First-principles data

PPdSm(11-20) slab (P6_3/mmc, No. 194), 4.1 Å thin film / MACE-MPA-0 (machine-learned potential) / surface energy 1.3 J/m2
BiGe2HfO8(100) slab (I-4m2, No. 119), 6.8 Å thin film / mBEEF (remark: doubtful: it includes the strain energy of another functional's geometry) / surface energy 0.7 J/m2
CoCuLaP2(100) slab (I-4m2, No. 119), 5.9 Å thin film / rMS-RPBEl (remark: doubtful: it includes the strain energy of another functional's geometry) / surface energy 1.2 J/m2
Al2In3N2P3(010) slab (Imm2, No. 44), 5.8 Å thin film / DFT-r2SCAN / surface energy 1.1 J/m2
Ba3SiCl2 (Immm), (100) surface, 7.0 Å film / r²SCAN+SOC (remark: doubtful: it includes the strain energy of another functional's geometry) / surface energy 0.6 J/m2
L10 NiFe (P4/mmm), (110) surface, 3.5 Å film / r²SCAN+rVV10 (remark: doubtful: it includes the strain energy of another functional's geometry) / surface energy 2.8 J/m2
CuSeY2(100) slab (Cmcm, No. 63), 11.6 Å thin film / r²SCAN+D3(BJ) / surface energy 1.5 J/m2
Pt2Pd3Cu (P4/mmm), (110) surface, 3.9 Å film / DFT-PBEsol / surface energy 2.1 J/m2